Calculated properties

Crystal, Case, Theory, Remark, Result
Mo(acac)3* → Mo(acac)2* + acac* on B-precovered Mo(110) (24.0 B/nm²), "1.75 nm² cell, acac: acetylacetonate", optB88-vdW//rev-vdW-DF2, the same calculation in rev-vdW-DF2 missed its lab check on clean surfaces' barriers; the search may have missed a lower arrangement of the layer; DFT didn't follow the whole path, activation energy (E_a) relative to the adsorbed reactant state 0.54 eV; apparent activation energy relative to the gas-phase reactant -1.77 eV
Ta(CH2)(CH3)* dissociation into Ta(CH3)* + CH2* on the nitrogen-terminated (10-11) surface of ε-TaN, -, rev-vdW-DF2, this method missed its lab check, activation energy (E_a) relative to the adsorbed reactant state 0.69 eV
"H abstraction from adsorbed Cu(acac)2, giving Cu(CH3C(O)CHC(CH2)O)(acac)* and H*, on θ-CuAl2(001) (Al termination) bearing a CH3CH(CH2)CH3 precoverage of 1.6 nm⁻²", "1.83 nm² cell, acac: acetylacetonate", r2SCAN+rVV10//rev-vdW-DF2, the same calculation in rev-vdW-DF2 missed its lab check on clean surfaces' barriers; the surface itself rearranges; a bond is so stretched that an adsorbate may be little more than its pieces; the layer rearranges into a lower form than its reference; an adsorbed state may be short-lived; it may split as it lands; counts from the reactant's rearranged layer, activation energy (E_a) relative to the adsorbed reactant state 1.12 eV
elementary step IrH(CO)4* → Ir(CO)4* + H* on O-covered Ir(111) with 7.8 preadsorbed O atoms per nm², lateral cell area: 1.03 nm², r2SCAN+rVV10//rev-vdW-DF2, "the same calculation in rev-vdW-DF2 missed its lab check on clean surfaces' barriers; the layer rearranges into a higher form than its reference, and a lower one may exist; an adsorbed state may be short-lived", activation energy (E_a) relative to the adsorbed reactant state 0.03 eV
HCOOH* → CHOH* + O* on Rh(111) already carrying 3.0 × 10¹⁴ PF3/cm², lateral cell area: 1.01 nm², optB88-vdW//rev-vdW-DF2, "the same calculation in rev-vdW-DF2 missed its lab check on clean surfaces' barriers; the barrier may be too high, as the path starts above the reactants' lowest state", activation energy (E_a) relative to the adsorbed reactant state 1.05 eV
bond-breaking step that turns adsorbed CH3CH(CH3)CH(CH3)CH3 into adsorbed CH3CH(CH3)C(CH3)CH3 plus hydrogen adatom on Al/Ru-terminated RuAl(110), -, rev-vdW-DF2, this method missed its lab check, activation energy (E_a) relative to the adsorbed reactant state 0.97 eV; apparent activation energy relative to the gas-phase reactant 0.19 eV
step Al(C2H5)* → Al* + C2H5* on the Al-terminated Ni2Al3(10-11) face, -, r2SCAN+rVV10//rev-vdW-DF2, "the same calculation in rev-vdW-DF2 missed its lab check; the barrier may be too low, as DFT didn't follow the whole path", activation energy (E_a) relative to the adsorbed reactant state 0.79 eV
Co(CH2CHCH2)(CO)3* → Co(CH2CHCH2)(CO)2* + CO* step on Si-terminated CoSi2(111) already holding 6.1 CH2CHCH2* per nm², lateral cell area: 1.49 nm², rev-vdW-DF2, this method missed its lab check on clean surfaces' barriers; the surface itself rearranges; a lower path may have been missed, activation energy (E_a) relative to the adsorbed reactant state 1.35 eV; apparent activation energy relative to the gas-phase reactant 0.84 eV
SiHCl3* dissociation to SiCl3* + H* on the (110) face of Si-terminated Mo3Si carrying 3.0 CO per nm², lateral cell area: 1.35 nm², optB88-vdW//rev-vdW-DF2, the same calculation in rev-vdW-DF2 missed its lab check on clean surfaces' barriers, activation energy (E_a) relative to the adsorbed reactant state 0.13 eV
surface reaction SiI2N(CH3)2(a) → N(CH3)2(a) + SiI2(a) on ZrSi2(021) terminated by Si (cell with c < a < b), -, optB88-vdW//rev-vdW-DF2, "the same calculation in rev-vdW-DF2 missed its lab check; the barrier may be too low, as DFT didn't follow the whole path", activation energy (E_a) relative to the adsorbed reactant state 0.38 eV
dissociation of Ti(CH3)Cl3* into Ti(CH3)Cl2* and Cl* on the Al-terminated Al3Ti(110) surface precovered with 17.1 Al atoms/nm², lateral cell area: 1.4 nm², optB88-vdW//rev-vdW-DF2, the same calculation in rev-vdW-DF2 missed its lab check on clean surfaces' barriers; DFT didn't follow the whole path, activation energy (E_a) relative to the adsorbed reactant state 0.12 eV; apparent activation energy relative to the gas-phase reactant -0.47 eV
the reaction dmap* → CH3N(CH3)CH2C(CH3)O* + H* on Al/Cu-terminated η2-CuAl(001) (axes b < c < a), dmap: 1-dimethylamino-2-propoxide, RPBE//rev-vdW-DF2, -, activation energy (E_a) relative to the adsorbed reactant state 1.59 eV
reaction RuCp2* → Ru(cyclo[CCHCHCHCH])(Cp)* + H* on Ru(10-15) precovered with 8.9 CO per nm², lateral cell area: 1.69 nm², r2SCAN+rVV10//rev-vdW-DF2, "the same calculation in rev-vdW-DF2 missed its lab check on clean surfaces' barriers; an adsorbate's ring lies on the surface, and has nearly left its metal", activation energy (E_a) relative to the adsorbed reactant state 1.05 eV
bond-breaking step SiBr2N(CH3)2* → N(CH3)2* + SiBr2* on the Mo/Si-terminated (110) slab of tetragonal MoSi2, -, r2SCAN+rVV10//rev-vdW-DF2, the same calculation in rev-vdW-DF2 missed its lab check, activation energy (E_a) relative to the adsorbed reactant state 1.35 eV
the reaction SiHCl3* → SiHCl2* + Cl* on Si-terminated NbSi2(10-12) precovered with 13.7 Si per nm², 1.53 nm² cell, RPBE//rev-vdW-DF2, "the layer has a lower arrangement that the search missed; the reactant is unbound in this method, so this means little", activation energy (E_a) relative to the adsorbed reactant state 1.06 eV
the reaction Al(C2H5)3* → Al(C2H5)2* + C2H5* on Al/Co-terminated CoAl(110) precovered with 14.3 Al per nm², 0.91 nm² cell, rev-vdW-DF2, this method missed its lab check on clean surfaces' barriers; an adsorbed state may be short-lived; it may split as it lands; the saddle has no imaginary mode on a rigid slab, activation energy (E_a) relative to the adsorbed reactant state 0.01 eV